First-principles data

* Hg2ZnSe3 in P3m1, (11-20) surface, 6.3 Å film: HSE06 hybrid DFT electron affinity (EA) 4.17 eV
* Cu3Nb4 in Cmmm, #65, Fe substitutional on Cu, 1 in 12: DFT (PBEsol) energy of substitution -0.08 eV